Computed values

Calculations on SrAl4Sb2O12 (space group I4/m) with DFT (r2SCAN) yield a rigidity modulus of 55.1 GPa, a Young modulus of 148 GPa, a Poisson's coefficient ν of 0.34, a density of 4.98 g/cc, a hydrostatic bulk modulus of 156 GPa and a universal anisotropy factor AU of 12.